Relaxed structures from a DFT study of interstitial H in amorphous Sn-Zn oxide (Sn:Zn = 1:2)

They can include metastable forms and reference structures, such as a clean host or a free molecule. Learned potentials proposed many of the starting structures, and made any amorphous part.

A periodic cell (HO88Sn22Zn44, charge +1), relaxed in r2SCAN:
155
Lattice="12.3162 0 0 0 12.3162 0 0 0 12.3162" pbc="T T T"
Zn 6.706 9.79 0.023
O 4.692 7.755 0.091
O 1.826 1.607 0.203
O 10.761 2.337 0.439
Zn 3.76 2.664 0.436
O 4.821 0.946 0.505
Zn 1.121 7.531 0.485
O 0.211 4.656 0.611
O 2.637 6.193 0.729
Zn 6.718 1.659 0.752
O 2.109 9.124 0.781
O 4.959 10.318 0.812
Zn 10.756 0.429 0.944
O 5.642 3.446 0.899
Sn 11.024 6.055 0.885
O 11.444 9.774 0.928
O 9.525 7.495 1.057
Sn 0.885 10.658 1.416
O 8.19 2.97 1.458
Sn 9.527 9.5 1.567
Sn 4.319 6.737 1.817
O 2.601 11.681 1.85
O 7.472 9.47 1.852
O 9.371 11.638 1.937
O 2.544 3.203 1.953
Zn 1.56 4.987 1.968
Sn 4.659 11.871 2.03
O 0.044 0.176 2.138
Zn 10.027 3.036 2.079
O 0.117 7.021 2.133
Sn 1.909 1.247 2.252
O 6.627 0.404 2.425
Sn 6.83 4.116 2.379
O 10.272 4.983 2.401
O 6.106 5.995 2.38
O 3.876 1.099 3.182
O 3.272 5.606 3.182
O 4.58 8.239 3.155
O 1.088 9.777 3.291
Zn 3.728 3.668 3.353
O 10.328 9.11 3.492
Sn 6.423 9.167 3.535
Sn 8.309 12.194 3.553
O 10.776 2.674 3.777
O 5.554 3.383 3.803
Sn 12.188 8.142 3.836
O 5.181 10.787 3.787
Zn 2.944 8.936 3.94
Zn 5.724 1.452 4.024
H 0.872 3.532 4.042
O 0.658 4.502 4.029
O 8.006 4.569 3.961
Zn 11.753 1.008 4.129
O 1.288 1.705 4.085
O 7.567 7.717 4.242
Sn 10.899 4.651 4.268
Zn 6.813 6.015 4.465
O 7.855 10.431 4.481
O 10.04 0.061 4.619
O 11.03 6.632 4.697
O 1.683 7.568 4.705
Zn 9.41 7.704 4.668
O 7.587 1.306 4.838
Zn 2.229 5.661 4.812
Zn 2.962 1.459 5.156
Zn 10.738 10.612 5.209
O 3.102 3.523 5.299
Zn 1.172 10.617 5.264
Zn 8.167 3.21 5.376
O 3.012 10.169 5.499
O 12.041 9.239 5.614
O 4.743 0.641 5.707
Zn 4.864 4.028 5.838
O 0.047 12.068 5.782
O 9.897 4.168 5.91
O 5.913 9.111 5.932
Sn 4.826 10.93 5.891
O 5.839 5.793 6.091
Zn 9.532 0.602 6.493
Sn 7.887 9.817 6.509
O 6.519 3.224 6.556
O 9.143 8.197 6.633
Zn 6.361 1.268 6.724
Zn 1.597 3.567 6.668
O 1.787 5.649 6.719
Zn 1.417 7.689 6.659
O 9.552 10.929 6.804
O 6.704 11.491 6.802
Zn 5.313 7.48 6.897
O 2.307 1.184 6.984
O 12.129 2.772 7.143
Sn 0.403 0.829 7.437
O 8.768 2.118 7.404
O 3.447 7.593 7.539
Sn 10.15 3.667 7.844
Zn 10.844 8.504 7.926
O 4.558 4.39 7.975
Sn 6.551 4.742 7.976
O 8.537 5.022 8.013
O 4.422 10.85 8.011
Zn 8.43 6.969 8.05
O 0.427 8.254 8.196
Zn 3.287 0.108 8.262
O 10.939 0.61 8.252
Sn 2.996 5.674 8.378
O 2.243 3.678 8.502
O 6.473 6.792 8.551
O 7.571 9.583 8.564
O 6.059 0.958 8.702
Zn 10.001 11.292 8.713
Zn 3.569 9.097 8.766
O 11.325 4.847 8.938
Sn 6.464 11.241 8.914
O 1.301 11.896 8.927
Zn 3.85 2.967 9.332
O 9.746 7.55 9.335
Zn 0.752 10.038 9.293
O 8.371 12.171 9.278
Sn 7.813 1.861 9.374
Zn 0.609 3.924 9.452
O 11.093 9.969 9.5
O 6.658 3.517 9.605
O 9.619 2.802 9.783
O 3.479 1.166 9.899
O 1.583 5.715 9.903
O 4.116 6.267 9.99
Zn 0.777 7.444 9.99
Zn 10.938 1.364 10.151
Zn 10.55 6.033 10.243
O 2.149 8.932 10.193
O 4.904 9.104 10.174
O 0.435 2.079 10.345
Zn 8.795 8.969 10.253
Sn 5.739 7.26 10.547
Sn 1.755 0.413 10.856
O 6.431 11.356 10.935
Zn 4.804 0.126 11.086
O 3.237 11.311 11.111
O 3.892 3.73 11.15
Zn 5.843 4.069 11.339
Zn 2.946 5.423 11.331
O 7.326 8.238 11.292
O 10.37 0.031 11.375
O 7.807 1.629 11.432
Zn 11.109 10.511 11.406
Zn 8.435 11.988 11.374
O 6.648 5.756 11.543
O 11.927 7.102 11.563
Zn 9.217 3.232 11.803
O 9.673 5.226 11.824
Sn 3.586 9.461 11.766
O 0.614 11.356 11.78
O 9.016 10.103 11.89
Zn 0.253 2.89 12.232
Zn 8.166 6.648 12.284

A periodic cell (HO88Sn22Zn44, charge +1), relaxed in HSE06:
155
Lattice="12.3162 0 0 0 12.3162 0 0 0 12.3162" pbc="T T T"
Zn 6.708 9.786 0.02
O 4.675 7.752 0.106
O 1.828 1.593 0.212
Zn 3.776 2.65 0.439
O 4.83 0.926 0.516
O 10.749 2.334 0.468
Zn 1.128 7.517 0.505
O 0.196 4.652 0.638
O 2.65 6.183 0.73
Zn 6.723 1.655 0.758
O 2.096 9.131 0.757
O 4.958 10.327 0.796
O 5.652 3.43 0.895
Sn 11.027 6.064 0.895
O 11.431 9.81 0.927
Zn 10.754 0.421 0.952
O 9.539 7.509 1.035
Sn 0.885 10.661 1.403
O 8.177 2.978 1.474
Sn 9.526 9.501 1.561
Sn 4.316 6.736 1.821
O 2.605 11.668 1.842
Zn 1.583 4.957 1.949
O 7.477 9.463 1.857
O 2.56 3.179 1.956
O 9.361 11.631 1.95
Sn 4.661 11.857 2.031
O 0.063 0.171 2.128
Zn 10.012 3.077 2.089
O 0.099 7.043 2.134
Sn 1.926 1.227 2.249
O 6.63 0.384 2.437
Sn 6.809 4.102 2.385
O 10.277 5.016 2.423
O 6.079 5.967 2.375
O 3.875 1.066 3.177
O 3.267 5.606 3.177
O 4.587 8.234 3.15
O 1.087 9.773 3.266
Zn 3.716 3.666 3.373
O 10.321 9.094 3.467
Sn 6.428 9.167 3.528
Sn 8.307 12.179 3.559
O 10.795 2.703 3.771
O 5.548 3.36 3.794
Sn 12.179 8.159 3.829
O 5.187 10.769 3.783
Zn 2.946 8.938 3.945
Zn 5.727 1.434 4.018
H 0.87 3.53 4.047
O 7.98 4.566 3.951
Zn 11.756 1.028 4.112
O 1.302 1.696 4.066
O 0.661 4.495 4.051
O 7.555 7.723 4.238
Sn 10.917 4.666 4.272
Zn 6.803 6.019 4.455
O 7.847 10.43 4.486
O 10.038 0.073 4.604
O 11.037 6.641 4.697
O 1.667 7.585 4.707
Zn 9.409 7.721 4.667
O 7.601 1.295 4.837
Zn 2.211 5.684 4.798
Zn 2.964 1.447 5.16
Zn 1.177 10.624 5.237
Zn 10.749 10.644 5.233
O 3.116 3.505 5.307
Zn 8.164 3.224 5.37
O 3.024 10.188 5.49
O 12.042 9.263 5.58
O 4.752 0.621 5.697
O 0.054 12.08 5.779
Zn 4.869 4.031 5.85
O 9.92 4.161 5.904
O 5.92 9.119 5.949
Sn 4.836 10.923 5.892
O 5.846 5.794 6.096
Zn 9.506 0.618 6.469
Sn 7.881 9.823 6.51
O 6.526 3.232 6.56
O 9.126 8.211 6.636
Zn 6.353 1.278 6.715
Zn 1.609 3.572 6.665
O 1.817 5.65 6.718
Zn 1.412 7.673 6.668
O 9.531 10.947 6.794
O 6.704 11.491 6.796
Zn 5.321 7.476 6.908
O 2.305 1.159 6.985
O 12.146 2.773 7.17
Sn 0.406 0.832 7.43
O 8.78 2.133 7.412
O 3.456 7.583 7.555
Sn 10.14 3.676 7.839
O 4.568 4.398 7.98
Sn 6.552 4.744 7.975
O 8.531 5.021 7.98
Zn 10.831 8.493 7.975
O 4.441 10.854 8.01
Zn 8.427 6.965 8.051
O 10.954 0.614 8.244
O 0.417 8.258 8.194
Zn 3.272 0.086 8.278
Sn 3.012 5.67 8.377
O 2.257 3.684 8.494
O 6.474 6.78 8.567
O 7.573 9.615 8.559
O 6.083 0.976 8.687
Zn 10.002 11.309 8.692
Zn 3.577 9.092 8.778
O 11.31 4.837 8.935
Sn 6.48 11.274 8.893
O 1.288 11.911 8.935
Zn 3.834 2.96 9.348
Zn 0.741 10.048 9.305
O 8.375 12.194 9.272
Sn 7.82 1.875 9.373
Zn 0.607 3.911 9.418
O 9.728 7.54 9.353
O 11.076 9.977 9.499
O 6.68 3.529 9.598
O 9.618 2.803 9.779
O 3.47 1.151 9.908
O 1.598 5.713 9.881
O 4.125 6.257 9.988
Zn 0.798 7.441 9.986
Zn 10.945 1.366 10.137
O 2.143 8.939 10.189
Zn 8.766 8.974 10.249
O 4.887 9.078 10.201
Zn 10.558 6.026 10.258
O 0.439 2.083 10.366
Sn 5.729 7.252 10.564
Sn 1.752 0.416 10.863
O 6.421 11.353 10.898
Zn 4.791 0.095 11.105
O 3.218 11.3 11.113
O 3.897 3.724 11.156
Zn 5.846 4.071 11.335
Zn 2.95 5.418 11.322
O 7.312 8.228 11.29
O 10.367 0.044 11.376
O 7.8 1.634 11.424
Zn 11.095 10.528 11.404
Zn 8.436 11.995 11.355
O 6.635 5.761 11.558
O 11.945 7.075 11.565
Zn 9.226 3.22 11.806
O 9.681 5.226 11.844
Sn 3.58 9.459 11.769
O 0.612 11.365 11.776
O 8.994 10.11 11.893
Zn 0.24 2.877 12.255
Zn 8.174 6.646 12.275

A periodic cell (HO88Sn22Zn44, charge -1), relaxed in r2SCAN:
155
Lattice="12.3162 0 0 0 12.3162 0 0 0 12.3162" pbc="T T T"
O 4.618 7.707 0.096
O 1.847 1.64 0.237
O 10.71 2.437 0.412
O 4.801 0.904 0.493
Zn 3.815 2.657 0.523
O 0.213 4.725 0.62
Zn 1.136 7.481 0.581
Zn 6.763 1.52 0.834
O 2.071 9.123 0.831
O 4.951 10.279 0.803
Zn 10.717 0.507 0.942
O 5.784 3.285 0.899
O 2.6 6.105 0.868
Sn 11.002 6.107 0.9
O 11.396 9.797 0.874
H 8.177 4.343 1.014
O 9.481 7.508 1.045
Sn 0.809 10.66 1.406
Sn 9.492 9.528 1.533
O 7.439 9.471 1.765
O 2.556 11.636 1.827
O 9.326 11.652 1.825
Sn 4.302 6.727 1.875
Sn 4.596 11.83 2.01
O 0.017 0.231 2.056
Zn 9.954 3.015 2.107
O 2.519 3.175 2.067
Zn 1.424 4.897 2.143
O 0.015 7.149 2.173
Sn 1.918 1.213 2.271
O 8.239 2.095 2.325
Sn 7.002 4.043 2.341
O 10.267 4.955 2.384
O 6.051 5.897 2.353
O 6.481 0.249 2.467
O 3.877 1.091 3.125
O 4.534 8.287 3.143
Sn 8.328 0.158 3.373
Zn 3.763 3.731 3.409
O 3.402 5.653 3.357
O 10.238 9.127 3.446
O 0.927 9.924 3.365
Sn 6.395 9.284 3.465
O 11.127 2.724 3.601
O 5.608 3.355 3.762
O 5.014 10.756 3.798
Sn 12.067 8.216 3.94
Zn 5.703 1.443 4.001
O 7.98 4.667 3.987
O 0.734 4.758 4.006
Zn 2.928 9.039 3.983
Zn 11.738 1.029 4.144
O 1.418 0.929 4.194
Sn 11.076 4.664 4.221
O 7.433 7.764 4.16
Zn 6.636 6.052 4.339
O 7.761 10.584 4.412
O 10.032 0.119 4.515
Zn 9.28 7.69 4.576
O 10.905 6.646 4.678
O 1.625 7.751 4.75
Zn 2.135 5.835 4.784
Zn 1.369 11.275 4.854
O 7.601 1.304 4.981
Zn 3.016 1.467 5.227
Zn 8.104 3.31 5.345
O 3.114 3.436 5.33
Zn 10.765 10.72 5.316
O 2.922 10.319 5.517
O 4.761 0.665 5.693
O 9.974 4.02 5.797
O 11.69 9.104 5.791
Zn 4.832 4.073 5.86
Sn 4.787 10.957 5.911
O 12.247 11.984 5.934
O 5.857 9.166 5.96
O 5.801 5.821 6.071
Zn 9.168 0.677 6.262
Sn 7.835 9.895 6.418
O 8.974 8.235 6.513
O 6.495 3.267 6.569
Zn 1.561 3.669 6.592
O 1.822 5.725 6.72
Zn 1.507 7.828 6.699
Zn 6.305 1.326 6.766
O 9.437 11.088 6.768
O 6.655 11.545 6.826
Zn 5.328 7.51 6.891
O 2.288 1.118 7.015
O 12.163 2.797 7.122
Sn 0.379 0.846 7.483
O 8.759 2.143 7.456
O 3.47 7.649 7.571
Zn 10.939 8.546 7.64
Sn 10.169 3.672 7.776
O 8.552 5.06 7.883
O 4.566 4.427 8.025
Sn 6.563 4.776 7.978
Zn 8.439 7.016 7.965
O 4.413 10.873 8.044
O 0.496 8.292 8.245
Zn 3.243 0.084 8.321
O 10.987 0.706 8.402
Sn 2.989 5.707 8.395
O 2.234 3.71 8.461
O 6.478 6.81 8.549
O 7.579 9.637 8.525
Zn 10.011 11.389 8.628
O 6.072 1.004 8.749
Zn 3.578 9.143 8.812
O 11.333 4.876 8.869
Sn 6.496 11.283 8.919
O 1.301 11.917 8.991
O 9.835 7.624 9.152
Zn 0.72 10.059 9.303
O 8.382 12.22 9.324
Sn 7.847 1.901 9.41
Zn 3.797 3.023 9.395
Zn 0.603 3.947 9.435
O 11.063 10.042 9.45
O 6.718 3.573 9.621
O 9.641 2.873 9.777
O 3.466 1.202 9.922
O 1.582 5.714 9.941
O 4.076 6.301 10.018
Zn 0.814 7.475 10.033
Zn 8.831 8.988 10.142
Zn 10.964 1.438 10.221
Zn 10.626 6.155 10.153
O 2.16 8.961 10.235
O 4.911 9.124 10.223
O 0.465 2.156 10.406
Sn 5.724 7.267 10.553
Sn 1.755 0.437 10.897
O 6.442 11.4 10.946
Zn 4.796 0.142 11.064
O 3.235 11.321 11.128
O 3.917 3.757 11.233
O 7.356 8.229 11.216
O 10.376 0.082 11.4
Zn 5.902 4.029 11.393
Zn 2.941 5.452 11.404
Zn 11.079 10.553 11.356
Zn 8.457 12.022 11.4
O 7.861 1.739 11.513
O 6.617 5.764 11.533
O 11.951 7.153 11.58
Zn 9.305 3.396 11.699
O 9.738 5.343 11.714
Sn 3.555 9.457 11.804
O 9.007 10.107 11.817
O 0.607 11.361 11.769
Zn 0.257 2.946 12.281
Zn 8.147 6.635 12.271
Zn 6.713 9.798 12.255

A periodic cell (HO88Sn22Zn44, charge -1), relaxed in HSE06:
155
Lattice="12.3162 0 0 0 12.3162 0 0 0 12.3162" pbc="T T T"
O 4.603 7.706 0.11
O 1.857 1.623 0.244
O 10.699 2.435 0.44
O 4.814 0.889 0.503
Zn 3.829 2.644 0.528
O 0.202 4.72 0.64
Zn 1.136 7.472 0.601
Zn 6.776 1.524 0.841
O 2.057 9.129 0.812
O 4.95 10.286 0.787
Zn 10.713 0.498 0.947
O 5.795 3.276 0.9
O 2.607 6.103 0.866
Sn 11.004 6.11 0.904
O 11.387 9.828 0.873
O 9.498 7.52 1.021
H 8.165 4.374 1.062
Sn 0.809 10.663 1.398
Sn 9.492 9.529 1.523
O 7.444 9.469 1.764
O 2.564 11.616 1.831
O 9.321 11.647 1.837
Sn 4.29 6.732 1.881
O 0.036 0.234 2.046
Sn 4.605 11.817 2.009
Zn 9.929 3.038 2.122
O 2.525 3.149 2.074
Zn 1.43 4.877 2.145
O 0 7.161 2.176
Sn 1.941 1.19 2.265
O 8.225 2.088 2.333
Sn 6.977 4.044 2.352
O 10.266 4.977 2.392
O 6.011 5.877 2.362
O 6.486 0.231 2.473
O 3.881 1.063 3.115
O 4.537 8.289 3.135
O 3.373 5.663 3.348
Sn 8.327 0.156 3.373
Zn 3.746 3.743 3.424
O 10.232 9.114 3.417
O 0.907 9.925 3.353
Sn 6.406 9.288 3.455
O 11.099 2.744 3.619
O 5.594 3.347 3.756
O 5.031 10.743 3.793
Sn 12.052 8.227 3.936
Zn 5.704 1.436 3.985
O 7.958 4.659 3.987
O 0.719 4.756 4.01
Zn 2.933 9.031 3.996
Zn 11.741 1.046 4.114
O 7.422 7.77 4.147
O 1.425 0.928 4.178
Sn 11.072 4.681 4.219
Zn 6.633 6.059 4.341
O 7.76 10.579 4.415
O 10.032 0.128 4.5
Zn 9.278 7.714 4.574
O 10.906 6.655 4.669
Zn 2.103 5.854 4.776
O 1.603 7.767 4.758
Zn 1.371 11.274 4.836
O 7.607 1.301 4.976
Zn 3.016 1.46 5.23
O 3.123 3.425 5.339
Zn 10.765 10.742 5.325
Zn 8.111 3.322 5.355
O 2.94 10.335 5.501
O 4.763 0.65 5.682
O 9.991 4.044 5.804
O 11.654 9.106 5.774
Zn 4.836 4.076 5.874
Sn 4.799 10.954 5.906
O 12.258 11.992 5.93
O 5.859 9.174 5.977
O 5.806 5.823 6.08
Zn 9.16 0.681 6.247
Sn 7.829 9.9 6.415
O 8.945 8.242 6.507
O 6.501 3.275 6.578
Zn 1.576 3.668 6.602
Zn 6.3 1.333 6.747
O 1.852 5.723 6.728
Zn 1.519 7.805 6.715
O 9.423 11.095 6.76
O 6.654 11.545 6.814
Zn 5.337 7.508 6.905
O 2.285 1.107 7.016
O 12.173 2.793 7.144
Sn 0.385 0.845 7.474
O 8.78 2.155 7.453
O 3.479 7.64 7.591
Zn 10.942 8.544 7.642
Sn 10.167 3.681 7.771
O 8.547 5.052 7.873
O 4.576 4.433 8.031
Sn 6.564 4.778 7.982
Zn 8.442 7.008 7.958
O 4.429 10.879 8.039
O 0.496 8.3 8.241
Zn 3.235 0.073 8.33
O 11.008 0.696 8.395
Sn 3.007 5.701 8.402
O 2.248 3.715 8.467
O 7.58 9.666 8.516
O 6.482 6.796 8.565
Zn 10.011 11.394 8.614
O 6.096 1.018 8.726
Zn 3.59 9.144 8.824
O 11.321 4.864 8.874
Sn 6.511 11.313 8.895
O 1.297 11.931 8.998
O 9.829 7.621 9.149
Zn 0.715 10.069 9.307
O 8.386 12.24 9.312
Sn 7.854 1.913 9.401
Zn 3.788 3.015 9.415
Zn 0.605 3.942 9.42
O 11.057 10.048 9.45
O 6.734 3.578 9.614
O 9.646 2.864 9.766
O 3.463 1.187 9.932
O 1.599 5.718 9.925
O 4.09 6.289 10.019
Zn 0.829 7.476 10.03
Zn 8.812 8.988 10.132
Zn 10.978 1.43 10.204
Zn 10.621 6.153 10.162
O 2.158 8.968 10.235
O 4.897 9.099 10.249
O 0.47 2.159 10.429
Sn 5.718 7.259 10.568
Sn 1.758 0.436 10.904
O 6.433 11.393 10.905
Zn 4.787 0.11 11.085
O 3.219 11.31 11.134
O 3.925 3.75 11.242
O 7.349 8.218 11.211
O 10.376 0.093 11.399
Zn 5.909 4.03 11.394
Zn 2.949 5.448 11.402
Zn 11.071 10.568 11.354
Zn 8.461 12.028 11.374
O 7.856 1.736 11.494
O 6.606 5.769 11.547
O 11.964 7.128 11.58
Zn 9.334 3.382 11.681
O 9.741 5.336 11.729
Sn 3.549 9.452 11.807
O 8.991 10.113 11.816
O 0.608 11.375 11.772
Zn 6.717 9.794 12.243
Zn 0.247 2.932 12.306
Zn 8.151 6.629 12.273

A periodic cell (HO88Sn22Zn44, charge -1), relaxed in r2SCAN:
155
Lattice="12.3162 0 0 0 12.3162 0 0 0 12.3162" pbc="T T T"
O 4.575 7.716 0.064
O 1.822 1.63 0.224
O 4.832 0.951 0.468
O 10.718 2.35 0.461
Zn 3.747 2.675 0.465
Zn 1.113 7.476 0.532
O 0.153 4.683 0.581
Zn 6.72 1.684 0.735
O 2.069 9.105 0.733
O 4.941 10.322 0.743
O 11.394 9.806 0.846
Zn 10.77 0.432 0.912
O 5.628 3.458 0.86
O 2.585 6.091 0.881
Sn 10.965 6.083 0.904
O 9.458 7.519 1.04
O 8.172 3.025 1.448
Sn 0.854 10.65 1.399
Sn 9.518 9.523 1.545
O 7.462 9.509 1.832
O 2.611 11.65 1.797
Sn 4.298 6.758 1.859
O 9.385 11.657 1.926
O 2.519 3.187 1.986
Sn 4.673 11.867 1.984
O 0.034 0.184 2.108
Zn 9.99 3.076 2.122
Zn 1.382 4.869 2.068
O 0.023 7.089 2.116
Sn 1.931 1.205 2.276
O 6.157 6.073 2.271
O 6.665 0.423 2.38
Sn 6.777 4.158 2.355
O 10.274 5.012 2.449
O 3.922 1.084 3.109
O 4.547 8.342 3.109
O 1.036 9.738 3.191
Zn 3.628 3.691 3.423
O 3.547 5.66 3.379
O 10.31 9.124 3.461
Sn 6.42 9.191 3.514
Sn 8.337 12.217 3.544
O 10.88 2.699 3.744
O 5.258 10.846 3.75
O 5.512 3.398 3.758
Sn 12.176 8.194 3.85
Zn 2.86 9.116 3.848
O 7.938 4.607 3.934
O 0.76 4.732 3.941
Zn 5.735 1.482 3.961
Zn 11.797 1.01 4.104
O 1.362 1.407 4.145
O 7.552 7.74 4.232
Sn 11.116 4.678 4.256
Zn 6.774 6.047 4.45
O 7.88 10.451 4.462
O 10.082 0.107 4.62
Zn 9.404 7.711 4.636
Zn 2.194 5.796 4.738
O 11.032 6.688 4.72
O 1.693 7.696 4.737
O 7.617 1.357 4.791
Zn 2.98 1.388 5.205
Zn 8.209 3.275 5.33
O 3.132 3.419 5.332
O 3.054 10.373 5.329
Zn 10.848 10.712 5.272
O 4.799 0.689 5.66
O 12.014 9.246 5.664
Zn 4.858 4.057 5.801
O 9.962 4.203 5.844
O 5.92 9.148 5.923
Sn 4.864 10.986 5.85
Zn 1.261 10.463 6.029
O 0.053 11.995 5.967
O 5.816 5.83 6.087
Zn 9.576 0.652 6.502
O 6.538 3.281 6.509
Sn 7.907 9.854 6.483
Zn 1.591 3.615 6.571
O 9.118 8.213 6.626
Zn 6.394 1.332 6.675
O 1.817 5.646 6.68
Zn 1.345 7.622 6.677
O 9.556 10.975 6.807
O 6.74 11.54 6.757
Zn 5.279 7.52 6.887
O 2.323 1.162 7.035
O 12.13 2.831 7.125
O 8.773 2.178 7.372
Sn 0.403 0.909 7.495
O 3.439 7.576 7.557
H 1.881 10.001 7.61
Sn 10.149 3.729 7.798
Sn 6.529 4.769 7.95
O 8.52 5.066 7.938
Zn 10.789 8.471 7.913
O 4.543 4.389 7.974
O 4.468 10.909 7.983
Zn 8.382 7.008 8.053
O 0.29 8.002 8.208
Zn 3.242 0.072 8.32
O 10.906 0.699 8.262
Sn 2.971 5.674 8.386
O 2.197 3.695 8.46
O 6.436 6.813 8.547
O 7.555 9.624 8.54
O 6.089 1.02 8.648
Zn 3.446 9.171 8.697
Zn 10.036 11.335 8.709
O 11.294 4.895 8.934
Sn 6.468 11.304 8.859
Zn 0.812 10.014 9.022
O 1.225 12.034 9.027
Zn 3.784 2.983 9.321
O 8.382 12.21 9.252
Sn 7.825 1.906 9.353
O 9.669 7.584 9.368
O 11.171 9.999 9.412
Zn 0.586 3.967 9.458
O 6.677 3.564 9.59
O 9.605 2.862 9.773
O 3.483 1.188 9.916
O 1.573 5.701 9.948
O 4.088 6.21 10.015
Zn 0.728 7.431 10.029
O 4.811 9.085 10.119
Zn 10.923 1.428 10.16
O 2.07 8.918 10.185
Zn 8.703 9.005 10.244
Zn 10.518 6.07 10.258
O 0.409 2.158 10.38
Sn 5.671 7.274 10.534
Sn 1.738 0.448 10.887
O 6.41 11.378 10.874
Zn 4.782 0.115 11.066
O 3.207 11.308 11.052
O 3.841 3.728 11.159
O 10.379 0.036 11.335
Zn 5.784 4.094 11.298
O 7.246 8.26 11.29
Zn 11.165 10.52 11.317
Zn 8.437 12.016 11.343
O 7.809 1.644 11.414
Zn 2.909 5.436 11.406
O 6.614 5.77 11.498
O 11.877 7.101 11.583
Sn 3.522 9.45 11.715
Zn 9.196 3.263 11.818
O 9.622 5.25 11.833
O 0.599 11.409 11.817
O 8.95 10.139 11.858
Zn 0.218 2.903 12.259
Zn 8.092 6.667 12.294
Zn 6.699 9.838 12.314

A periodic cell (HO88Sn22Zn44, charge -1), relaxed in HSE06:
155
Lattice="12.3162 0 0 0 12.3162 0 0 0 12.3162" pbc="T T T"
O 4.563 7.712 0.077
O 1.829 1.615 0.23
O 4.842 0.931 0.478
O 10.709 2.344 0.479
Zn 3.759 2.66 0.471
O 0.138 4.676 0.608
Zn 1.122 7.464 0.552
Zn 6.726 1.678 0.743
O 2.056 9.111 0.704
O 4.941 10.328 0.729
O 11.383 9.84 0.844
Zn 10.767 0.422 0.918
O 5.635 3.443 0.86
O 2.596 6.084 0.878
Sn 10.97 6.093 0.907
O 9.475 7.534 1.013
Sn 0.857 10.65 1.385
O 8.161 3.033 1.46
Sn 9.517 9.525 1.536
O 7.468 9.498 1.838
O 2.617 11.635 1.79
Sn 4.295 6.753 1.861
O 9.377 11.65 1.943
O 2.524 3.16 1.994
Sn 4.678 11.853 1.983
O 0.052 0.179 2.094
Zn 9.985 3.117 2.119
Zn 1.391 4.848 2.071
O 0.011 7.101 2.117
Sn 1.948 1.181 2.272
O 6.13 6.041 2.272
O 6.671 0.403 2.392
Sn 6.761 4.142 2.36
O 10.271 5.047 2.459
O 3.925 1.055 3.099
O 4.558 8.331 3.103
O 1.043 9.72 3.157
Zn 3.621 3.69 3.434
O 3.527 5.659 3.366
O 10.305 9.108 3.432
Sn 6.425 9.19 3.505
Sn 8.338 12.205 3.554
O 10.883 2.734 3.737
O 5.26 10.826 3.745
O 5.507 3.378 3.751
Sn 12.169 8.21 3.84
O 7.918 4.6 3.926
O 0.749 4.739 3.947
Zn 2.86 9.111 3.854
Zn 5.735 1.464 3.954
Zn 11.795 1.046 4.077
O 1.372 1.383 4.128
O 7.54 7.746 4.228
Sn 11.115 4.703 4.252
Zn 6.768 6.049 4.44
O 7.874 10.451 4.468
O 10.086 0.123 4.609
Zn 9.403 7.735 4.634
Zn 2.177 5.814 4.73
O 11.035 6.703 4.715
O 1.674 7.705 4.739
O 7.628 1.345 4.789
Zn 2.974 1.378 5.215
Zn 8.209 3.285 5.331
O 3.139 3.404 5.338
O 3.073 10.366 5.336
Zn 10.864 10.748 5.299
O 12.027 9.274 5.626
O 4.801 0.667 5.651
Zn 4.859 4.056 5.813
O 9.986 4.204 5.844
O 5.929 9.156 5.941
Sn 4.875 10.976 5.853
Zn 1.27 10.481 6.016
O 0.059 12.01 5.989
O 5.826 5.828 6.091
Zn 9.569 0.669 6.487
O 6.541 3.285 6.514
Sn 7.903 9.862 6.485
Zn 1.601 3.623 6.575
O 9.103 8.23 6.63
Zn 6.386 1.337 6.664
O 1.84 5.649 6.685
Zn 1.325 7.608 6.68
O 9.54 10.992 6.797
O 6.74 11.539 6.75
Zn 5.289 7.514 6.897
O 2.32 1.145 7.044
O 12.143 2.833 7.156
O 8.788 2.196 7.376
Sn 0.408 0.916 7.505
O 3.452 7.562 7.572
H 1.892 10.012 7.618
Sn 10.143 3.738 7.794
Sn 6.53 4.769 7.948
O 8.513 5.063 7.913
O 4.552 4.397 7.976
Zn 8.38 7.001 8.049
Zn 10.769 8.47 7.961
O 4.49 10.915 7.983
O 0.276 8.009 8.205
Zn 3.231 0.052 8.333
O 10.915 0.71 8.261
Sn 2.988 5.671 8.386
O 2.214 3.702 8.459
O 7.56 9.656 8.534
O 6.111 1.036 8.634
O 6.439 6.799 8.561
Zn 3.448 9.161 8.702
Zn 10.036 11.355 8.691
Sn 6.479 11.332 8.84
O 11.279 4.886 8.934
Zn 0.803 10.021 9.035
O 1.212 12.05 9.04
O 8.382 12.232 9.245
Zn 3.774 2.976 9.338
Sn 7.83 1.919 9.351
Zn 0.585 3.961 9.431
O 9.648 7.576 9.383
O 11.152 10.008 9.411
O 6.691 3.572 9.581
O 9.6 2.863 9.771
O 3.476 1.174 9.926
O 1.588 5.701 9.928
O 4.099 6.196 10.015
Zn 0.744 7.428 10.021
O 4.796 9.059 10.137
Zn 10.928 1.434 10.155
O 2.067 8.921 10.183
Zn 8.672 9.011 10.239
Zn 10.521 6.065 10.27
O 0.413 2.164 10.398
Sn 5.661 7.263 10.548
O 6.401 11.374 10.839
Sn 1.74 0.449 10.894
Zn 4.772 0.088 11.083
O 3.192 11.295 11.053
O 3.847 3.72 11.167
O 10.375 0.045 11.335
Zn 5.789 4.094 11.298
O 7.232 8.25 11.287
Zn 11.159 10.54 11.315
Zn 8.436 12.023 11.323
O 7.799 1.648 11.405
Zn 2.911 5.426 11.398
O 6.603 5.774 11.51
O 11.895 7.076 11.582
Sn 3.518 9.445 11.713
Zn 9.199 3.254 11.819
O 9.629 5.25 11.849
O 0.6 11.419 11.815
O 8.926 10.145 11.862
Zn 0.209 2.892 12.277
Zn 8.103 6.665 12.279
Zn 6.703 9.832 12.312
